Computed values

With r2SCAN+rVV10, we obtain for single Na atom on suspended single-layer 1H-MoS$_2$ with one V_S in the top face (where it lands from above) a distance of closest approach between Na and S atoms of 3.13 Å.